Formula; Space group; Functional; Result
K₂Ni₃S₂; R-3m; GGA-PBE; formation energy from the elements -0.52 eV per atom
Ca₆IrPt₂; P-62m; r²SCAN; magnetization M 0.00 μB per atom
Rh₂Si; Pnma; r²SCAN; mean atomic volume 13.1 Å³ per atom
LaRh; Fm-3m; GGA-PBE; mean atomic volume 25.1 Å³ per atom